rhombohedral AgMgF₃ [R-3c] / a learned potential, harmonic, on a structure that the potential relaxed and DFT didn't / lowest optical phonon at Γ (negative if imaginary) by a learned potential: -26 cm⁻¹ / highest phonon at Γ without the LO shift by a learned potential: 511 cm⁻¹ / lowest phonon among the waves that double the cell (negative if imaginary) by a learned potential: 49 cm⁻¹ / top of the phonon spectrum by a learned potential: 585 cm⁻¹
anti-bixbyite beryllium nitride / a learned potential, harmonic, on a structure that the potential relaxed and DFT didn't / lowest optical phonon at Γ (negative if imaginary) by a learned potential: 402 cm⁻¹ / highest phonon at Γ without the LO shift by a learned potential: 1018 cm⁻¹ / lowest phonon among the waves that double the cell (negative if imaginary) by a learned potential: 232 cm⁻¹ / most imaginary phonon (negative, or 0 if there is none) by a learned potential: 0 cm⁻¹ / top of the phonon spectrum by a learned potential: 1115 cm⁻¹ / mean phonon frequency by a learned potential: 645 cm⁻¹
pyrochlore lutetium stannate, element: Lu / a learned potential, harmonic, on a structure that the potential relaxed and DFT didn't / lowest optical phonon at Γ (negative if imaginary) by a learned potential: 63 cm⁻¹ / highest phonon at Γ without the LO shift by a learned potential: 788 cm⁻¹ / lowest phonon among the waves that double the cell (negative if imaginary) by a learned potential: 64 cm⁻¹ / most imaginary phonon (negative, or 0 if there is none) by a learned potential: 0 cm⁻¹ / top of the phonon spectrum by a learned potential: 808 cm⁻¹ / mean phonon frequency by a learned potential: 355 cm⁻¹
tetragonal Zr₅Te₄ [I4/m] / a learned potential, harmonic, on a structure that the potential relaxed and DFT didn't / lowest optical phonon at Γ (negative if imaginary) by a learned potential: 74 cm⁻¹ / highest phonon at Γ without the LO shift by a learned potential: 217 cm⁻¹ / lowest phonon among the waves that double the cell (negative if imaginary) by a learned potential: 37 cm⁻¹ / most imaginary phonon (negative, or 0 if there is none) by a learned potential: 0 cm⁻¹ / top of the phonon spectrum by a learned potential: 224 cm⁻¹ / mean phonon frequency by a learned potential: 147 cm⁻¹
Ru2O5 [C2/c] / a learned potential, harmonic, on a structure that the potential relaxed and DFT didn't / lowest optical phonon at Γ (negative if imaginary) by a learned potential: 122 cm⁻¹ / highest phonon at Γ without the LO shift by a learned potential: 748 cm⁻¹ / lowest phonon among the waves that double the cell (negative if imaginary) by a learned potential: 64 cm⁻¹ / most imaginary phonon (negative, or 0 if there is none) by a learned potential: 0 cm⁻¹ / top of the phonon spectrum by a learned potential: 748 cm⁻¹ / mean phonon frequency by a learned potential: 404 cm⁻¹
orthorhombic K₂CuAs [Cmcm] / a learned potential, harmonic, on a structure that the potential relaxed and DFT didn't / lowest optical phonon at Γ (negative if imaginary) by a learned potential: 72 cm⁻¹ / highest phonon at Γ without the LO shift by a learned potential: 276 cm⁻¹ / lowest phonon among the waves that double the cell (negative if imaginary) by a learned potential: 39 cm⁻¹ / most imaginary phonon (negative, or 0 if there is none) by a learned potential: 0 cm⁻¹ / top of the phonon spectrum by a learned potential: 285 cm⁻¹ / mean phonon frequency by a learned potential: 120 cm⁻¹
ScCo2 [Fd-3m] / a learned potential, harmonic, on a structure that the potential relaxed and DFT didn't / lowest optical phonon at Γ (negative if imaginary) by a learned potential: 160 cm⁻¹ / highest phonon at Γ without the LO shift by a learned potential: 317 cm⁻¹ / lowest phonon among the waves that double the cell (negative if imaginary) by a learned potential: 107 cm⁻¹ / most imaginary phonon (negative, or 0 if there is none) by a learned potential: 0 cm⁻¹ / top of the phonon spectrum by a learned potential: 317 cm⁻¹ / mean phonon frequency by a learned potential: 191 cm⁻¹
trigonal Tl₂SnSb₂Se₆ [P-3] / a learned potential, harmonic, on a structure that the potential relaxed and DFT didn't / lowest optical phonon at Γ (negative if imaginary) by a learned potential: 33 cm⁻¹ / highest phonon at Γ without the LO shift by a learned potential: 237 cm⁻¹ / lowest phonon among the waves that double the cell (negative if imaginary) by a learned potential: -8 cm⁻¹ / most imaginary phonon (negative, or 0 if there is none) by a learned potential: -8 cm⁻¹ / top of the phonon spectrum by a learned potential: 248 cm⁻¹